Computed values

formula & case & functional & remark & result \\
\hline
amorphous indium gallium zinc oxide with an atomic ratio of In:Ga:Zn = 1:2:1 & Zn atom (bonded to 4 O; 2.25 Å from the defect) at an O vacancy with one H 3.9 Å away (charge -1; as H on metal; the missing O was bonded to 1 In and 2 Ga; the metals nearest to the vacant site are In at 1.4 Å, Ga at 1.7 Å, Zn at 2.2 Å, Ga at 2.8 Å and Zn at 3.6 Å) & LAK on r²SCAN geometries & such values missed their lab check; a learned potential made the glass; metals trap two of the electrons, and in HSE06 such forms are almost never as stable as charge +1 & ⁶⁷Zn C_Q -22.8 MHz \\
amorphous gallium zinc oxide with an atomic Ga:Zn ratio of 1:2 & Zn atom (bonded to 4 O; 3.77 Å from the defect) at an O vacancy (charge 0; the missing O was bonded to 3 Ga; nearest metals Ga at 1.4 Å, Ga at 1.7 Å, Ga at 2.4 Å, Zn at 3.4 Å and Zn at 3.7 Å) & HSE06 on r²SCAN geometries & such values missed their lab check; a learned potential made the glass; includes a lasting rearrangement of the glass & ⁶⁷Zn C_Q -14.6 MHz \\
amorphous gallium zinc oxide with an atomic Ga:Zn ratio of 1:5 & Zn atom (bonded to 4 O; 3.18 Å from the defect) at an O vacancy holding one H (charge +1; as H on metal; the missing O was bonded to 2 Ga and 1 Zn; nearest metals Ga at 1.9 Å, Ga at 2.0 Å, Zn at 2.6 Å, Zn at 3.0 Å and Zn at 3.4 Å) & r2SCAN & such values missed their lab check; a learned potential made the glass & ⁶⁷Zn C_Q -11.2 MHz; asymmetry parameter η of the electric field gradient tensor 0.75 \\
amorphous gallium zinc oxide with an atomic Ga:Zn ratio of 1:1 & Zn atom (bonded to 4 O; 2.80 Å from the defect) at an O vacancy (charge +2; the missing O was bonded to 1 Ga and 3 Zn; nearest metals Ga at 2.2 Å, Zn at 2.7 Å, Zn at 2.8 Å, Zn at 2.8 Å and Zn at 3.1 Å) & r2SCAN & such values missed their lab check; a learned potential made the glass; includes a lasting rearrangement of the glass & ⁶⁷Zn C_Q -12.9 MHz; asymmetry parameter η of the electric field gradient tensor 0.73 \\
amorphous indium gallium zinc oxide with an atomic ratio of In:Ga:Zn = 2:1:3 & Zn atom (bonded to 4 O at 1.93 to 1.99 Å), defect-free, melt-quenched sample 5 & r²SCAN with semicore states & such values missed their lab check; a learned potential made the glass & ⁶⁷Zn C_Q -8.7 MHz \\
amorphous indium zinc oxide with an atomic In:Zn ratio of 1:2 & Zn atom (bonded to 4 O; 3.68 Å from the defect) at an O vacancy (charge 0; the missing O was bonded to 2 In and 2 Zn; nearest metals In at 1.8 Å, Zn at 1.8 Å, Zn at 2.5 Å, In at 2.7 Å and Zn at 3.1 Å) & LAK on r²SCAN geometries & such values missed their lab check; a learned potential made the glass & ⁶⁷Zn C_Q 25.0 MHz \\
amorphous indium gallium zinc oxide with an atomic ratio of In:Ga:Zn = 1:3:6 & Zn atom (bonded to 4 O at 1.93 to 2.05 Å), defect-free, melt-quenched sample 8 & r²SCAN with semicore states & such values missed their lab check; a learned potential made the glass & ⁶⁷Zn C_Q -18.7 MHz \\
amorphous indium zinc oxide with an atomic In:Zn ratio of 1:5 & Zn atom (bonded to 4 O; 2.54 Å from the defect) at interstitial H (charge -1; as a hydroxyl; nearest metals Zn at 2.4 Å, Zn at 2.5 Å, Zn at 2.7 Å, Zn at 2.8 Å and In at 2.8 Å) & LAK on r²SCAN geometries & such values missed their lab check; a learned potential made the glass; it may ionize in a larger cell; metals trap two of the electrons, and in HSE06 such forms are almost never as stable as charge +1; includes a lasting rearrangement of the glass & ⁶⁷Zn C_Q 33.5 MHz \\
a-InGaZnO$_{4}$ & Zn atom (bonded to 4 O; 3.63 Å from the defect) at an O vacancy holding one H (charge -1; as H on metal; the missing O was bonded to 1 In and 2 Ga; nearest metals Ga at 1.7 Å, Ga at 1.8 Å, In at 2.4 Å, Zn at 2.8 Å and Zn at 3.2 Å) & LAK on r²SCAN geometries & such values missed their lab check; a learned potential made the glass; metals trap two of the electrons, and in HSE06 such forms are almost never as stable as charge +1 & ⁶⁷Zn C_Q 24.5 MHz \\
amorphous indium zinc oxide with an atomic In:Zn ratio of 1:1 & Zn atom (bonded to 5 O; to 4 O without the defect; 3.02 Å from the defect) at an O vacancy (charge +2; the missing O was bonded to 2 In and 2 Zn; nearest metals In at 2.2 Å, Zn at 2.3 Å, Zn at 2.5 Å, In at 2.7 Å and Zn at 2.9 Å) & LAK on r²SCAN geometries & such values missed their lab check; a learned potential made the glass; includes a lasting rearrangement of the glass & ⁶⁷Zn C_Q -20.4 MHz \\
amorphous indium zinc oxide with an atomic In:Zn ratio of 2:1 & Zn atom (bonded to 5 O; to 4 O without the defect; 3.44 Å from the defect) at an O vacancy holding one H (charge +1; as H on metal; the missing O was bonded to 3 In; nearest metals In at 1.7 Å, In at 2.0 Å, In at 3.3 Å, Zn at 3.5 Å and In at 3.6 Å) & LAK on r²SCAN geometries & such values missed their lab check; a learned potential made the glass; includes a lasting rearrangement of the glass & ⁶⁷Zn C_Q -16.9 MHz \\
amorphous In-Zn oxide (In:Zn = 1:3) & Zn atom (bonded to 5 O; 3.82 Å from the defect) at an O vacancy holding one H (charge -1; as H on metal; the missing O was bonded to 1 In and 3 Zn; nearest metals Zn at 1.9 Å, Zn at 2.0 Å, Zn at 2.1 Å, In at 2.2 Å and Zn at 3.1 Å) & HSE06 on r²SCAN geometries & such values missed their lab check; a learned potential made the glass; it may ionize in a larger cell; metals trap two of the electrons, and in HSE06 such forms are almost never as stable as charge +1 & ⁶⁷Zn C_Q 25.2 MHz \\
amorphous indium gallium zinc oxide with an atomic ratio of In:Ga:Zn = 1:1:4 & Zn atom (bonded to 4 O at 1.95 to 1.99 Å), defect-free, melt-quenched sample 5 & r²SCAN with semicore states & such values missed their lab check; a learned potential made the glass & ⁶⁷Zn C_Q 17.8 MHz \\
amorphous indium gallium zinc oxide with an atomic ratio of In:Ga:Zn = 3:1:1 & Zn atom (bonded to 4 O at 1.89 to 2.09 Å), defect-free, melt-quenched sample 7 & r²SCAN with semicore states & such values missed their lab check; a learned potential made the glass & ⁶⁷Zn C_Q 27.4 MHz \\
amorphous indium gallium zinc oxide with an atomic ratio of In:Ga:Zn = 1:1:2 & Zn atom (bonded to 5 O; 3.05 Å from the defect) at interstitial H (charge -1; as a hydroxyl; nearest metals Zn at 2.4 Å, In at 2.6 Å, In at 2.7 Å, Ga at 2.9 Å and Zn at 2.9 Å) & HSE06 on r²SCAN geometries & such values missed their lab check; a learned potential made the glass; it may ionize in a larger cell; metals trap two of the electrons, and in HSE06 such forms are almost never as stable as charge +1; includes a lasting rearrangement of the glass & ⁶⁷Zn C_Q 15.1 MHz \\